First-principles data

Cd3 Mg1 Te4 (space group P-43m, #215) by DD-r2SCANH with spin-orbit coupling → DD-r2SCANH minimum direct gap minus fundamental gap 0.00 eV